Computed values

We ran DFT-HSE06 on barium arsenate in R-3m and found that its calculated direct band gap is 6.57 eV.